Computed values

surface reaction SiBr3CH3(ad) → SiBr3(ad) + CH3(ad) on Si-terminated MoSi2(10-11) (hexagonal phase)
functional: harmonic transition-state theory on rev-vdW-DF2
remark: this method missed its lab check on barriers
base-10 logarithm of the forward reaction rate constant in s⁻¹ at 200 °C: -6.0
base-10 logarithm of the forward reaction rate constant in s⁻¹ at 300 °C: -2.7
base-10 logarithm of the forward reaction rate constant in s⁻¹ at 400 °C: -0.4
log10 of the reactive uptake coefficient per gas-surface collision at T = 300 °C: -15.1

surface reaction Ir(cyclo[CCHCHCHCH])(CO)2_ads → Ir(CO)2_ads + cyclo[CCHCHCHCH]_ads on Ir(211)
functional: harmonic transition-state theory on r²SCAN+rVV10//rev-vdW-DF2
remark: the same calculation in rev-vdW-DF2 missed its lab check on barriers; no saddle, and the path may rise further
base-10 logarithm of the forward reaction rate constant in s⁻¹ at 200 °C: 7.5
base-10 logarithm of the forward reaction rate constant in s⁻¹ at 300 °C: 8.3
base-10 logarithm of the forward reaction rate constant in s⁻¹ at 400 °C: 9.0
log10 kb (s⁻¹ per site, unit coverages) at 300 °C: 7.4